Relaxed structures from a DFT study of a neutral Te atom on Si's site in clean Si(001)-2×1, strained by +3.0% in its plane

They can include metastable forms and reference structures, such as a clean host or a free molecule. Learned potentials proposed many of the starting structures, and made any amorphous part.

A slab (H32Si223Te), relaxed in r2SCAN+rVV10 with the first 64 atoms held:
256
Lattice="15.836 0 0 0 15.836 0 0 0 30" pbc="T T F"
H 1.154 1.98 6
H 2.805 1.98 6
H 5.113 1.98 6
H 6.764 1.98 6
H 9.072 1.98 6
H 10.723 1.98 6
H 13.031 1.98 6
H 14.682 1.98 6
H 1.154 5.939 6
H 2.805 5.939 6
H 5.113 5.939 6
H 6.764 5.939 6
H 9.072 5.939 6
H 10.723 5.939 6
H 13.031 5.939 6
H 14.682 5.939 6
H 1.154 9.898 6
H 2.805 9.898 6
H 5.113 9.898 6
H 6.764 9.898 6
H 9.072 9.898 6
H 10.723 9.898 6
H 13.031 9.898 6
H 14.682 9.898 6
H 1.154 13.857 6
H 2.805 13.857 6
H 5.113 13.857 6
H 6.764 13.857 6
H 9.072 13.857 6
H 10.723 13.857 6
H 13.031 13.857 6
H 14.682 13.857 6
Si 0 1.98 6.942
Si 3.959 1.98 6.942
Si 7.918 1.98 6.942
Si 11.877 1.98 6.942
Si 0 5.939 6.942
Si 3.959 5.939 6.942
Si 7.918 5.939 6.942
Si 11.877 5.939 6.942
Si 0 9.898 6.942
Si 3.959 9.898 6.942
Si 7.918 9.898 6.942
Si 11.877 9.898 6.942
Si 0 13.857 6.942
Si 3.959 13.857 6.942
Si 7.918 13.857 6.942
Si 11.877 13.857 6.942
Si 0 0 8.273
Si 3.959 0 8.273
Si 7.918 0 8.273
Si 11.877 0 8.273
Si 0 3.959 8.273
Si 3.959 3.959 8.273
Si 7.918 3.959 8.273
Si 11.877 3.959 8.273
Si 0 7.918 8.273
Si 3.959 7.918 8.273
Si 7.918 7.918 8.273
Si 11.877 7.918 8.273
Si 0 11.877 8.273
Si 3.959 11.877 8.273
Si 7.918 11.877 8.273
Si 11.877 11.877 8.273
Si 1.98 0 9.597
Si 5.939 0 9.605
Si 9.898 0 9.597
Si 13.857 0 9.605
Si 1.979 3.959 9.597
Si 5.938 3.959 9.605
Si 9.897 3.959 9.597
Si 13.856 3.959 9.605
Si 1.98 7.918 9.597
Si 5.939 7.918 9.605
Si 9.898 7.918 9.597
Si 13.857 7.918 9.605
Si 1.979 11.877 9.597
Si 5.938 11.877 9.605
Si 9.897 11.877 9.597
Si 13.856 11.877 9.605
Si 1.98 1.979 10.922
Si 5.939 1.98 10.936
Si 9.898 1.979 10.922
Si 13.856 1.979 10.936
Si 1.979 5.938 10.921
Si 5.939 5.938 10.936
Si 9.897 5.938 10.921
Si 13.856 5.939 10.936
Si 1.979 9.898 10.921
Si 5.939 9.898 10.936
Si 9.897 9.898 10.921
Si 13.856 9.897 10.936
Si 1.98 13.857 10.922
Si 5.939 13.857 10.936
Si 9.897 13.857 10.922
Si 13.856 13.857 10.936
Si 0.008 1.979 12.257
Si 3.951 1.979 12.257
Si 7.927 1.979 12.257
Si 11.868 1.98 12.257
Si 0.008 5.938 12.256
Si 3.95 5.938 12.256
Si 7.927 5.938 12.256
Si 11.868 5.938 12.257
Si 0.008 9.897 12.256
Si 3.95 9.898 12.256
Si 7.927 9.897 12.256
Si 11.868 9.898 12.256
Si 0.008 13.857 12.257
Si 3.951 13.857 12.257
Si 7.927 13.857 12.257
Si 11.868 13.857 12.257
Si 0.008 0 13.586
Si 3.946 0 13.587
Si 7.927 0 13.586
Si 11.862 0 13.585
Si 0.014 3.959 13.584
Si 3.95 3.959 13.585
Si 7.934 3.959 13.584
Si 11.868 3.959 13.585
Si 0.008 7.918 13.584
Si 3.944 7.918 13.584
Si 7.926 7.918 13.585
Si 11.861 7.918 13.584
Si 0.014 11.877 13.584
Si 3.95 11.877 13.585
Si 7.934 11.877 13.584
Si 11.868 11.877 13.585
Si 1.977 0 14.94
Si 5.936 0 14.89
Si 9.894 0 14.942
Si 13.851 0 14.887
Si 1.982 3.959 14.939
Si 5.944 3.959 14.885
Si 9.901 3.959 14.941
Si 13.861 3.959 14.886
Si 1.975 7.918 14.94
Si 5.933 7.918 14.885
Si 9.893 7.918 14.941
Si 13.851 7.918 14.885
Si 1.983 11.877 14.939
Si 5.944 11.877 14.885
Si 9.901 11.877 14.941
Si 13.861 11.877 14.886
Si 5.942 1.982 16.205
Si 13.856 1.98 16.203
Si 5.938 5.938 16.201
Si 13.856 5.939 16.201
Si 5.938 9.898 16.201
Si 13.856 9.897 16.201
Si 5.942 13.854 16.205
Si 13.856 13.856 16.203
Si 1.979 1.98 16.28
Si 9.898 1.98 16.282
Si 1.978 5.939 16.28
Si 9.897 5.939 16.281
Si 1.978 9.898 16.28
Si 9.897 9.898 16.281
Si 1.979 13.856 16.28
Si 9.898 13.856 16.282
Si 4.001 1.981 17.568
Si 7.879 1.982 17.575
Si 11.919 1.98 17.572
Si 15.794 1.979 17.569
Si 4 5.937 17.567
Si 7.874 5.939 17.569
Si 11.919 5.937 17.569
Si 15.792 5.94 17.569
Si 4 9.898 17.567
Si 7.874 9.898 17.569
Si 11.919 9.898 17.569
Si 15.792 9.897 17.569
Si 4.002 13.855 17.568
Si 7.879 13.855 17.575
Si 11.919 13.855 17.571
Si 15.794 13.858 17.568
Si 4.038 0 18.89
Si 7.886 0 18.901
Si 11.957 -0.001 18.896
Si 15.802 0 18.899
Si 3.991 3.96 18.898
Si 7.847 3.965 18.903
Si 11.912 3.959 18.902
Si 15.755 3.959 18.892
Si 4.036 7.918 18.891
Si 7.88 7.918 18.895
Si 11.958 7.918 18.893
Si 15.801 7.919 18.9
Si 3.991 11.876 18.898
Si 7.847 11.872 18.903
Si 11.911 11.876 18.901
Si 15.754 11.878 18.892
Si 2.013 -0.001 20.094
Si 9.931 -0.001 20.099
Si 1.945 3.959 20.096
Si 9.874 3.969 20.114
Si 2.012 7.919 20.095
Si 9.925 7.917 20.087
Si 1.944 11.877 20.095
Si 9.874 11.866 20.114
Si 5.962 0 20.344
Si 5.912 3.956 20.349
Si 13.831 3.959 20.348
Si 5.961 7.919 20.345
Si 5.912 11.879 20.349
Si 13.831 11.877 20.348
Si 13.883 0 20.35
Si 13.881 7.919 20.351
Si 1.977 1.979 21.385
Si 9.898 1.978 21.392
Si 1.977 5.939 21.387
Si 9.904 5.957 21.39
Si 1.976 9.898 21.387
Si 9.904 9.878 21.39
Si 1.977 13.857 21.386
Si 9.898 13.857 21.391
Si 5.932 1.976 21.727
Si 13.854 1.98 21.729
Si 5.924 5.942 21.727
Si 13.848 5.936 21.728
Si 5.924 9.895 21.727
Si 13.848 9.901 21.728
Si 5.933 13.86 21.727
Si 13.854 13.856 21.73
Si 8.067 5.795 22.844
Si 8.067 10.041 22.844
Si 3.822 1.88 22.915
Si 11.744 1.887 22.92
Si 0.13 2.075 22.913
Si 8.042 2.066 22.91
Si 0.126 5.841 22.912
Si 3.819 6.038 22.921
Si 11.739 6.052 22.926
Si 3.819 9.801 22.921
Si 11.738 9.786 22.925
Si 0.126 9.997 22.914
Si 0.13 13.758 22.916
Si 8.042 13.77 22.909
Si 3.822 13.956 22.916
Si 11.744 13.95 22.92
Si 8.926 0 23.629
Si 2.946 3.958 23.627
Si 10.866 3.974 23.597
Si 1.003 7.92 23.624
Si 2.943 11.88 23.628
Si 10.866 11.864 23.596
Si 1.009 15.834 23.627
Si 8.642 3.956 24.228
Si 8.642 11.88 24.228
Si 3.231 0 24.273
Si 11.147 0.001 24.261
Si 0.724 3.958 24.262
Si 3.223 7.92 24.274
Si 0.72 11.877 24.272
Te 8.577 7.918 24.35
Si 11.305 7.919 24.427

A slab (H32Si223Te), relaxed in r2SCAN+rVV10 with the first 64 atoms held:
256
Lattice="15.836 0 0 0 15.836 0 0 0 30" pbc="T T F"
H 1.154 1.98 6
H 2.805 1.98 6
H 5.113 1.98 6
H 6.764 1.98 6
H 9.072 1.98 6
H 10.723 1.98 6
H 13.031 1.98 6
H 14.682 1.98 6
H 1.154 5.939 6
H 2.805 5.939 6
H 5.113 5.939 6
H 6.764 5.939 6
H 9.072 5.939 6
H 10.723 5.939 6
H 13.031 5.939 6
H 14.682 5.939 6
H 1.154 9.898 6
H 2.805 9.898 6
H 5.113 9.898 6
H 6.764 9.898 6
H 9.072 9.898 6
H 10.723 9.898 6
H 13.031 9.898 6
H 14.682 9.898 6
H 1.154 13.857 6
H 2.805 13.857 6
H 5.113 13.857 6
H 6.764 13.857 6
H 9.072 13.857 6
H 10.723 13.857 6
H 13.031 13.857 6
H 14.682 13.857 6
Si 0 1.98 6.942
Si 3.959 1.98 6.942
Si 7.918 1.98 6.942
Si 11.877 1.98 6.942
Si 0 5.939 6.942
Si 3.959 5.939 6.942
Si 7.918 5.939 6.942
Si 11.877 5.939 6.942
Si 0 9.898 6.942
Si 3.959 9.898 6.942
Si 7.918 9.898 6.942
Si 11.877 9.898 6.942
Si 0 13.857 6.942
Si 3.959 13.857 6.942
Si 7.918 13.857 6.942
Si 11.877 13.857 6.942
Si 0 0 8.273
Si 3.959 0 8.273
Si 7.918 0 8.273
Si 11.877 0 8.273
Si 0 3.959 8.273
Si 3.959 3.959 8.273
Si 7.918 3.959 8.273
Si 11.877 3.959 8.273
Si 0 7.918 8.273
Si 3.959 7.918 8.273
Si 7.918 7.918 8.273
Si 11.877 7.918 8.273
Si 0 11.877 8.273
Si 3.959 11.877 8.273
Si 7.918 11.877 8.273
Si 11.877 11.877 8.273
Si 1.979 0 9.597
Si 5.939 0 9.604
Si 9.897 0 9.597
Si 13.856 0 9.604
Si 1.98 3.959 9.597
Si 5.939 3.959 9.605
Si 9.898 3.959 9.597
Si 13.857 3.959 9.605
Si 1.979 7.918 9.597
Si 5.939 7.918 9.604
Si 9.897 7.918 9.597
Si 13.856 7.918 9.605
Si 1.98 11.877 9.597
Si 5.939 11.877 9.605
Si 9.898 11.877 9.597
Si 13.857 11.877 9.605
Si 1.979 1.979 10.922
Si 5.939 1.979 10.935
Si 9.898 1.979 10.921
Si 13.856 1.979 10.935
Si 1.979 5.939 10.922
Si 5.939 5.939 10.935
Si 9.898 5.939 10.921
Si 13.856 5.939 10.936
Si 1.98 9.897 10.922
Si 5.939 9.897 10.935
Si 9.898 9.897 10.921
Si 13.856 9.897 10.936
Si 1.979 13.857 10.922
Si 5.939 13.857 10.935
Si 9.898 13.857 10.921
Si 13.856 13.857 10.935
Si 0.008 1.978 12.256
Si 3.951 1.979 12.256
Si 7.927 1.979 12.257
Si 11.868 1.979 12.257
Si 0.008 5.939 12.257
Si 3.951 5.939 12.256
Si 7.927 5.938 12.257
Si 11.868 5.939 12.257
Si 0.008 9.897 12.257
Si 3.951 9.897 12.256
Si 7.927 9.897 12.257
Si 11.868 9.897 12.257
Si 0.008 13.857 12.256
Si 3.951 13.857 12.256
Si 7.927 13.856 12.257
Si 11.868 13.857 12.257
Si 0.01 0 13.587
Si 3.951 0 13.586
Si 7.933 0 13.585
Si 11.867 0 13.586
Si 0.009 3.958 13.583
Si 3.946 3.96 13.583
Si 7.928 3.959 13.585
Si 11.862 3.959 13.584
Si 0.014 7.918 13.586
Si 3.951 7.918 13.586
Si 7.935 7.918 13.585
Si 11.869 7.918 13.586
Si 0.009 11.877 13.583
Si 3.946 11.877 13.583
Si 7.928 11.877 13.585
Si 11.862 11.877 13.584
Si 1.981 0 14.938
Si 5.944 0 14.886
Si 9.901 0 14.942
Si 13.856 0 14.892
Si 1.977 3.959 14.937
Si 5.935 3.959 14.885
Si 9.894 3.959 14.941
Si 13.853 3.958 14.883
Si 1.983 7.918 14.94
Si 5.945 7.918 14.886
Si 9.902 7.918 14.942
Si 13.86 7.918 14.89
Si 1.977 11.877 14.937
Si 5.935 11.877 14.885
Si 9.894 11.877 14.941
Si 13.853 11.878 14.883
Si 5.939 1.98 16.202
Si 13.851 1.983 16.205
Si 5.942 5.939 16.203
Si 13.857 5.934 16.202
Si 5.942 9.898 16.202
Si 13.857 9.902 16.202
Si 5.939 13.856 16.202
Si 13.851 13.852 16.205
Si 1.978 1.98 16.276
Si 9.897 1.98 16.282
Si 1.98 5.937 16.278
Si 9.901 5.938 16.282
Si 1.98 9.899 16.278
Si 9.9 9.898 16.282
Si 1.978 13.856 16.277
Si 9.897 13.856 16.282
Si 3.999 1.976 17.563
Si 7.876 1.981 17.571
Si 11.914 1.984 17.576
Si 15.792 1.983 17.565
Si 4.003 5.937 17.566
Si 7.879 5.937 17.572
Si 11.922 5.933 17.572
Si 15.796 5.935 17.566
Si 4.003 9.899 17.566
Si 7.879 9.9 17.572
Si 11.922 9.902 17.572
Si 15.796 9.901 17.567
Si 3.999 13.86 17.564
Si 7.876 13.856 17.571
Si 11.914 13.851 17.577
Si 15.793 13.853 17.566
Si 3.991 0 18.897
Si 7.839 0 18.894
Si 11.909 0 18.894
Si 15.758 0 18.884
Si 4.036 3.954 18.888
Si 7.891 3.959 18.906
Si 11.942 3.961 18.915
Si 15.798 3.959 18.9
Si 3.991 7.918 18.893
Si 7.852 7.919 18.895
Si 11.928 7.918 18.885
Si 15.761 7.918 18.886
Si 4.036 11.881 18.888
Si 7.891 11.878 18.906
Si 11.941 11.874 18.916
Si 15.798 11.877 18.9
Si 1.944 0 20.093
Si 9.868 0.001 20.091
Si 2.011 3.957 20.093
Si 9.918 3.961 20.142
Si 1.948 7.919 20.095
Si 9.892 7.918 20.084
Si 2.011 11.879 20.094
Si 9.917 11.874 20.142
Si 5.909 -0.001 20.347
Si 13.834 0 20.335
Si 5.963 3.946 20.339
Si 5.915 7.917 20.337
Si 13.843 7.917 20.34
Si 5.963 11.89 20.34
Si 13.879 3.96 20.356
Si 13.879 11.875 20.357
Si 1.979 1.979 21.386
Si 9.882 1.963 21.401
Si 1.977 5.937 21.383
Si 9.93 5.969 21.391
Si 1.977 9.9 21.384
Si 9.929 9.868 21.392
Si 1.979 13.858 21.386
Si 9.881 13.873 21.401
Si 5.939 1.974 21.735
Si 13.865 1.969 21.721
Si 5.905 5.933 21.705
Si 13.854 5.946 21.727
Si 5.904 9.902 21.706
Si 13.856 9.889 21.728
Si 5.939 13.862 21.735
Si 13.866 13.867 21.72
Si 8.047 5.883 22.812
Si 8.046 9.95 22.813
Si 8.042 1.838 22.933
Si 0.134 1.875 22.916
Si 11.756 2.036 22.905
Si 3.825 2.075 22.914
Si 3.814 5.833 22.919
Si 0.131 6.036 22.909
Si 11.743 5.973 22.911
Si 0.131 9.799 22.912
Si 11.745 9.856 22.91
Si 3.815 10.003 22.921
Si 3.825 13.76 22.915
Si 11.756 13.806 22.902
Si 0.135 13.957 22.916
Si 8.042 13.997 22.933
Si 2.945 0 23.627
Si 10.831 0.003 23.641
Si 8.925 3.884 23.621
Si 1.007 3.955 23.622
Si 2.95 7.918 23.626
Si 1.007 11.877 23.625
Si 8.915 11.949 23.626
Si 11.146 3.988 24.095
Si 11.139 11.848 24.073
Si 8.608 0 24.343
Si 3.229 3.952 24.275
Si 0.73 7.916 24.26
Si 11.374 7.916 24.252
Si 3.23 11.884 24.278
Si 0.725 15.834 24.278
Te 8.701 7.916 24.388

A slab (H32Si223Te), relaxed in r2SCAN+rVV10 with the first 64 atoms held:
256
Lattice="15.836 0 0 0 15.836 0 0 0 30" pbc="T T F"
H 1.154 1.98 6
H 2.805 1.98 6
H 5.113 1.98 6
H 6.764 1.98 6
H 9.072 1.98 6
H 10.723 1.98 6
H 13.031 1.98 6
H 14.682 1.98 6
H 1.154 5.939 6
H 2.805 5.939 6
H 5.113 5.939 6
H 6.764 5.939 6
H 9.072 5.939 6
H 10.723 5.939 6
H 13.031 5.939 6
H 14.682 5.939 6
H 1.154 9.898 6
H 2.805 9.898 6
H 5.113 9.898 6
H 6.764 9.898 6
H 9.072 9.898 6
H 10.723 9.898 6
H 13.031 9.898 6
H 14.682 9.898 6
H 1.154 13.857 6
H 2.805 13.857 6
H 5.113 13.857 6
H 6.764 13.857 6
H 9.072 13.857 6
H 10.723 13.857 6
H 13.031 13.857 6
H 14.682 13.857 6
Si 0 1.98 6.942
Si 3.959 1.98 6.942
Si 7.918 1.98 6.942
Si 11.877 1.98 6.942
Si 0 5.939 6.942
Si 3.959 5.939 6.942
Si 7.918 5.939 6.942
Si 11.877 5.939 6.942
Si 0 9.898 6.942
Si 3.959 9.898 6.942
Si 7.918 9.898 6.942
Si 11.877 9.898 6.942
Si 0 13.857 6.942
Si 3.959 13.857 6.942
Si 7.918 13.857 6.942
Si 11.877 13.857 6.942
Si 0 0 8.273
Si 3.959 0 8.273
Si 7.918 0 8.273
Si 11.877 0 8.273
Si 0 3.959 8.273
Si 3.959 3.959 8.273
Si 7.918 3.959 8.273
Si 11.877 3.959 8.273
Si 0 7.918 8.273
Si 3.959 7.918 8.273
Si 7.918 7.918 8.273
Si 11.877 7.918 8.273
Si 0 11.877 8.273
Si 3.959 11.877 8.273
Si 7.918 11.877 8.273
Si 11.877 11.877 8.273
Si 1.98 0 9.599
Si 5.939 0 9.605
Si 9.898 0 9.597
Si 13.856 0 9.605
Si 1.979 3.96 9.597
Si 5.939 3.96 9.604
Si 9.897 3.96 9.596
Si 13.856 3.96 9.604
Si 1.98 7.918 9.597
Si 5.939 7.918 9.604
Si 9.898 7.918 9.596
Si 13.856 7.918 9.604
Si 1.979 11.876 9.598
Si 5.939 11.876 9.604
Si 9.897 11.876 9.597
Si 13.856 11.876 9.604
Si 1.98 1.982 10.923
Si 5.94 1.981 10.934
Si 9.898 1.981 10.921
Si 13.855 1.981 10.934
Si 1.979 5.939 10.923
Si 5.94 5.939 10.935
Si 9.898 5.939 10.921
Si 13.855 5.939 10.935
Si 1.979 9.896 10.923
Si 5.94 9.897 10.935
Si 9.898 9.897 10.921
Si 13.855 9.896 10.935
Si 1.979 13.855 10.925
Si 5.94 13.856 10.935
Si 9.897 13.856 10.921
Si 13.854 13.856 10.934
Si 0.006 1.982 12.255
Si 3.954 1.983 12.256
Si 7.928 1.981 12.256
Si 11.868 1.982 12.256
Si 0.006 5.939 12.257
Si 3.953 5.939 12.256
Si 7.928 5.939 12.257
Si 11.867 5.939 12.257
Si 0.006 9.895 12.256
Si 3.953 9.896 12.255
Si 7.928 9.896 12.257
Si 11.867 9.897 12.257
Si 0.003 13.854 12.257
Si 3.954 13.855 12.257
Si 7.928 13.855 12.257
Si 11.867 13.855 12.257
Si 0.005 0.001 13.579
Si 3.949 0.002 13.579
Si 7.929 0.001 13.583
Si 11.861 0.001 13.582
Si 0.01 3.962 13.586
Si 3.956 3.963 13.587
Si 7.936 3.96 13.585
Si 11.867 3.961 13.587
Si 0.004 7.917 13.587
Si 3.948 7.918 13.584
Si 7.929 7.917 13.588
Si 11.86 7.918 13.586
Si 0.007 11.872 13.585
Si 3.955 11.873 13.585
Si 7.935 11.875 13.585
Si 11.866 11.875 13.587
Si 1.977 -0.001 14.925
Si 5.938 0.002 14.884
Si 9.894 0.001 14.939
Si 13.85 0.002 14.881
Si 1.983 3.96 14.933
Si 5.951 3.964 14.891
Si 9.902 3.96 14.945
Si 13.856 3.963 14.892
Si 1.977 7.918 14.933
Si 5.938 7.919 14.89
Si 9.894 7.918 14.946
Si 13.846 7.916 14.892
Si 1.982 11.876 14.93
Si 5.949 11.874 14.889
Si 9.901 11.874 14.944
Si 13.853 11.869 14.893
Si 5.946 1.982 16.203
Si 13.853 1.979 16.202
Si 5.951 5.943 16.213
Si 13.845 5.942 16.215
Si 5.947 9.894 16.212
Si 13.838 9.888 16.218
Si 5.942 13.858 16.197
Si 13.858 13.857 16.194
Si 1.978 1.976 16.263
Si 9.9 1.979 16.282
Si 1.978 5.939 16.272
Si 9.901 5.939 16.289
Si 1.973 9.898 16.268
Si 9.896 9.895 16.29
Si 1.983 13.858 16.263
Si 9.899 13.857 16.278
Si 3.997 1.971 17.55
Si 7.883 1.977 17.576
Si 11.918 1.975 17.576
Si 15.799 1.973 17.555
Si 4.001 5.938 17.56
Si 7.889 5.947 17.59
Si 11.908 5.94 17.596
Si 15.795 5.94 17.563
Si 3.993 9.911 17.553
Si 7.885 9.895 17.59
Si 11.9 9.887 17.602
Si 15.79 9.896 17.561
Si 4 13.859 17.555
Si 7.878 13.862 17.565
Si 11.923 13.859 17.56
Si 15.802 13.857 17.55
Si 4.044 -0.001 18.884
Si 3.978 3.948 18.876
Si 7.861 3.961 18.905
Si 11.918 3.954 18.908
Si 15.759 3.952 18.876
Si 4.016 7.929 18.869
Si 7.901 7.919 18.938
Si 15.79 7.919 18.892
Si 3.985 11.886 18.887
Si 7.842 11.887 18.897
Si 11.916 11.888 18.895
Si 15.76 11.88 18.875
Si 7.892 15.834 18.903
Si 11.956 15.828 18.897
Si 15.814 15.83 18.882
Si 11.914 7.907 18.957
Si 9.882 3.904 20.132
Si 1.944 3.95 20.087
Si 1.999 7.926 20.084
Si 1.943 11.881 20.088
Si 9.876 11.946 20.089
Si 2.02 15.832 20.086
Si 9.93 15.822 20.107
Si 9.894 7.947 20.244
Si 5.968 -0.001 20.34
Si 5.902 3.914 20.314
Si 13.847 3.944 20.336
Si 5.945 7.964 20.314
Si 5.901 11.899 20.333
Si 13.843 11.886 20.328
Si 13.901 15.821 20.329
Si 13.879 7.913 20.354
Si 9.93 1.935 21.404
Si 1.989 1.973 21.382
Si 1.953 5.94 21.358
Si 10.039 5.864 21.396
Si 1.979 9.902 21.378
Si 9.924 10.016 21.4
Si 1.985 13.857 21.384
Si 9.907 13.88 21.415
Si 5.737 5.943 21.575
Si 5.957 1.963 21.737
Si 13.88 1.961 21.697
Si 13.869 5.916 21.711
Si 5.931 9.928 21.712
Si 13.866 9.914 21.702
Si 13.867 13.849 21.712
Si 5.948 13.868 21.727
Si 11.797 1.842 22.89
Si 3.837 1.875 22.913
Si 8.087 1.997 22.901
Si 0.139 2.066 22.901
Si 0.13 5.836 22.906
Si 3.759 6.046 22.918
Si 3.824 9.81 22.907
Si 11.786 9.841 22.929
Si 0.13 10.003 22.906
Si 8.02 10.164 22.912
Si 0.135 13.755 22.907
Si 8.051 13.768 22.926
Si 11.772 13.936 22.91
Si 3.836 13.955 22.909
Si 11.809 5.982 22.981
Te 7.982 5.874 23.058
Si 9.201 8.248 23.238
Si 8.985 15.794 23.539
Si 2.933 3.942 23.616
Si 10.936 3.89 23.553
Si 1 7.922 23.617
Si 2.947 11.885 23.622
Si 10.865 11.889 23.572
Si 1.012 15.828 23.624
Si 0.716 3.951 24.26
Si 3.224 7.936 24.277
Si 11.236 7.946 24.319
Si 0.726 11.878 24.271
Si 3.235 15.832 24.262
Si 11.198 15.815 24.295
Si 8.648 11.944 24.362
Si 8.775 3.661 24.502
